Formula	System	Functional	Remark	E$_{a}$ (reverse) [eV]
Si(110), with one F on each top Si atom	etch step (*Si)(*SiF)SiF2 + F2(g) → (*Si)SiF3 + *SiF2 (F2 breaking the Si-Si chain bond; once the site has reacted with 1 F2), 1.25 nm² cell	HSE06-D3(BJ)//r2SCAN+rVV10 with a ωB97M-V cluster correction	r2SCAN+rVV10 missed its lab check on barriers; a ligand bridges two atoms, which the equation doesn't show; a lower path may exist; for an etchant aimed at that atom, though a free one may go elsewhere; the molecule's second half may instead land elsewhere or escape	7.45